Computed values

r²SCAN+rVV10 run on RbNbS3 (Cmc2_1, no. 36) finished: E(VB) − E(VB−1) = 0.17 eV
r²SCAN+rVV10 run on C15H10ClNO4S (P-1) finished: E(VB) − E(VB−1) = 0.04 eV
r²SCAN+rVV10 run on PbIBr (P3m1, no. 156) finished: E(VB) − E(VB−1) = 0.52 eV
r²SCAN+rVV10 run on Cs2Tl3Br5 (C2/m) finished: E(VB) − E(VB−1) = 0.09 eV